vdW-DF2 predicts that La2CoSi (R3m, No. 160) has an electronic density of states near the Fermi level (within about 0.4 eV) of 1.155 states/eV per atom.

PBEsol+D3(BJ) predicts that LiCNS(010) (Pnma, No. 62) (3.6 Å film) has an E_vac − E_CBM of 1.37 eV.

GW (G0W0@r2SCAN) predicts that KLaS2(11-20) (R-3m, No. 166) (4.2 Å film) (remark: doubtful) has a calculated E_g (direct) of 5.656 eV.

PBEsol gives a neutral Si vacancy (site 4 of 5) in Ge7Si5 (Pm) (24-atom cell, Ge-rich) an energy of formation of 2.35 eV.

PBEsol gives the (11-20) surface of BeCdSSe (P3m1) (5.7 Å film) a surface energy σ of 0.18 J m⁻².

optB88-vdW predicts that LiO3(010) (Imm2, No. 44) (12.4 Å film) has a calculated band gap E_g of 0.00 eV.

PBEsol predicts that Po(10-10) (R-3m, No. 166) (12.4 Å film) (remark: doubtful) has an E_vac − E_F of 4.19 eV.

PBEsol gives Cs2MgBr3Cl (Immm, No. 71) a mean electronic dielectric constant ε_∞ of 3.031 and a polarization-averaged long-wavelength refractive index of 1.741.

PBEsol gives the (11-20) surface of IrCo3Ni (R3m) (6.4 Å film) a surface energy σ of 2.73 J m⁻².

r2SCAN gives LaTa2Ru3(110) (P4/mmm, No. 123) (6.6 Å film) an electronic density of states near the Fermi level (within about 0.2 eV) of 1.098 states/eV per atom.

HSE06 gives a Co dopant on a vanadium site in VNbO4 (Pmma, No. 51) (1 in 4) a calculated width of the largest electronic gap close to E_F of 0.852 eV, a calculated highest occupied to lowest unoccupied eigenvalue gap of 0.708 eV, a total magnetization of the cell of 8 μ_B and a maximum spin magnetic moment on a single atom of 2.678 μ_B.

r2SCAN predicts that a neutral missing Te atom (site 1 of 3) in Cd7S3SeTe3 (R3m, No. 160) (42-atom cell, from the pure elements) has an energy of formation of 2.32 eV.